Computed values

rev-vdW-DF2 gives an ordered monolayer of the alcohol C4H10O (R-OH → RO* + H*, R = butyl, H* on a surface anion) on bare α-Al2O3(0001) (3.41 molecules per nm², 2 per cell) (remark: this kind of calculation missed its lab check; protons moved, so the layer isn't quite the equation's product; a surface atom has sunk, which raises the work function, and another form may be as low) a ML thickness (top atom of uncoated substrate to top atom of film, leaving out H) of 4.2 Å.

rev-vdW-DF2 predicts that an ordered monolayer of the sulfonic acid C12H26O3S (R-SO3H → RSO3* + ½ H2, R = dodecyl) on adsorbate-free Mo(110) surface (3.58 molecules per nm², 1 per cell) (remark: this kind of calculation missed its lab check) has a ML thickness (top atom of uncoated substrate to top atom of film, leaving out H) of 12.6 Å.